Calculated properties

KCr5O8 (space group C2/m) was studied in r2SCAN+U shifted to the HSE06 gap, where its long-wavelength refractive index equals 2.08, its ion-clamped dielectric constant equals 4.35, its 589 nm refractive index equals 2.14, its static electronic birefringence equals 0.099, its birefringence value (Δn) at λ = 589 nm equals 0.109 and its V_d equals 28. Within DFT (r2SCAN), Hf3Ta3N (space group Fd-3m) is found to have a n(Hf 5d) per atom summed over filled states of 2.8, a normalized first moment of the occupied Hf 5d projected density of states about E_F of -1.92 eV, a n(Ta 5d) per atom summed over filled states of 4.1, a normalized first moment of the occupied Ta 5d projected density of states about E_F of -1.66 eV, a n(N 2p) per atom summed over filled states of 4.1 and a normalized first moment of the occupied N 2p projected density of states about E_F of -4.40 eV. Within DFT (r2SCAN), FeRh2Ir8 (space group C2/m) is found to have a cell volume per atom of 14 Å³ per atom. Within DFT (r2SCAN), AgAu2Zn4 (space group P21/m) is found to have an unscreened Drude plasma frequency ħω_p of 5.98 eV, a minimum Drude plasma frequency over polarization directions of 5.37 eV, an energy of the lowest plasmon mode of 10.28 eV, a localised surface plasmon Q factor (−ε_1/ε_2) for 633 nm light of 0.74, a solar absorptance at zero transmittance of 23 % and a light transmittance τ_v of a 10 nm layer of 15 %. Within hybrid DFT (HSE06), Na2BiSnBr8 (space group P2/m) is found to have a calculated min. direct gap of 0.84 eV and a calculated band gap including spin-orbit coupling of 0.76 eV. YRuAsO (space group P4/nmm) was studied in DFT (r2SCAN), where its stiffness coefficient c11 equals 215 GPa, its stiffness coefficient c12 equals 105 GPa, its stiffness coefficient c13 equals 77.9 GPa, its stiffness coefficient c33 equals 127 GPa, its stiffness coefficient c44 equals 37.7 GPa and its stiffness coefficient c66 equals 104 GPa. Within DFT (r2SCAN), VAlB4 (space group Immm) is found to have a calculated electronic band gap of 0.0 eV. Within DFT (r2SCAN), La2Fe2Al (space group P4/mbm) is found to have a spectral extent of optical hyperbolicity of 0.00 eV and an interband ε_2 averaged over 800–2500 nm of 43. Within DFT (r2SCAN), InTi4S8 (space group R-3m) is found to have a λ at the reflectance dip of 390 nm and a dip reflectance of 22 %. Within r2SCAN+U+rVV10, NH4CrF4 (space group P42/mbc) is found to have a m*_DOS (electrons) of 3.2 m_e, an electron effective density of states (Nc) at room temperature of 1.4e+20 per cm³, a gap to the next-higher conduction band in the same spin channel of 0.00 eV, a hole DOS mass m_dh of 49 m_e, an effective density of states at the valence band edge at room temperature of 8.6e+21 per cm³ and a ΔE to next VB (same spin) of 0.00 eV. Within r2SCAN+U, alluaudite NaFe3(PO4)3 is found to have a bulk modulus of 111 GPa. ZrIr3B4 (space group P63/m) was studied in DFT (r2SCAN), where its g(E_F) equals 0.32 per eV per atom. CaLa2Ru (space group P21/m) was studied in DFT (r2SCAN), where its average volume of calcium atoms by Bader partitioning equals 40.8 Å3, its average volume of lanthanum atoms by Bader partitioning equals 34.3 Å3 and its average volume of ruthenium atoms by Bader partitioning equals 27.4 Å3. Within r2SCAN+U, Li2Ni3F8 (space group C2/m) is found to have a Li–F nearest-neighbor distance of 1.88 Å and a Ni–F nearest-neighbor distance of 1.99 Å. Within r2SCAN+rVV10, C6H10Cl4N2Pt (space group P21/c) is found to have a H–C nearest-neighbor distance of 1.09 Å, a N–C nearest-neighbor distance of 1.15 Å, a N–Pt nearest-neighbor distance of 1.95 Å and a Pt–Cl nearest-neighbor distance of 2.33 Å. In2Sn2Se5 (space group C2/m) was studied in r2SCAN+rVV10, where its n(In 5s) per atom summed over filled states equals 1.0, its occupied In 5s band center relative to the valence band maximum equals -7.04 eV, its n(In 5p) per atom summed over filled states equals 1.5, its n(Sn 5s) per atom summed over filled states equals 1.9, its occupied Sn 5s band center relative to the valence band maximum equals -6.04 eV and its n(Sn 5p) per atom summed over filled states equals 1.7. Within DFT (r2SCAN), Y3Mg3IrCuAl (space group P-6) is found to have a n(Y 4d) per atom summed over filled states of 2.3, a normalized first moment of the occupied Y 4d projected density of states about E_F of -1.90 eV, a n(Ir 5d) per atom summed over filled states of 8.2, a normalized first moment of the occupied Ir 5d projected density of states about E_F of -2.54 eV, a n(Cu 3d) per atom summed over filled states of 9.8 and a normalized first moment of the occupied Cu 3d projected density of states about E_F of -3.11 eV. WPdPt (space group Imm2) was studied in DFT (r2SCAN), where its perceptual lightness L* equals 80, its CIELAB red-green coordinate a* equals 1, its b* coordinate in CIELAB colour space equals -1 and its C*_ab equals 2. Within r2SCAN+U, LaU2O7 (space group P21/m) is found to have an enthalpy of formation of -3.5 eV/atom. Within r2SCAN + spin-orbit coupling, Tl6UO12 (space group R-3) is found to have a spin splitting ΔE_VB of 0.00 meV, a valence-band spin-splitting coefficient α of 0.00 eV Å, a conduction-band spin splitting of 0.00 meV and a spin-splitting parameter α of the conduction band of 0.00 eV Å. Within r2SCAN+rVV10, C2H5N3O4S2 (space group P212121) is found to have a hole mass along the a-axis of 4.7 m_e, a m_h* (∥ b) of 15 m_e and a m_h* along c of 28 m_e. Ba8NiPdAu2 (space group P2/m) was studied in DFT (r2SCAN), where its average QTAIM charge of Ba equals 0.89 e, its average QTAIM charge of Ni equals -1.74 e, its average QTAIM charge of Pd equals -1.82 e and its average QTAIM charge of Au equals -1.77 e. Within DFT (r2SCAN), CrNiPt2 (space group P4/mmm) is found to have a G of 113 GPa, a modulus of elasticity in tension of 289 GPa, a Poisson's ratio (μ) of 0.28, a volumetric mass density of 15.2 g/cm3, a bulk modulus under hydrostatic loading of 219 GPa and a universal anisotropy index (5G_V/G_R + K_V/K_R − 6) of 0.45. BiZnFeO5 (space group P21/c) was studied in r2SCAN+U, where its band gap pressure coefficient equals 24.4 meV/GPa, its calculated volume deformation potential of the band gap a_V equals -2.52 eV, its calculated logarithmic volume derivative of the minimum direct bandgap equals -2.47 eV, its log-log slope of magnetic moment versus volume equals 0.02 and its bulk modulus under hydrostatic loading equals 103 GPa.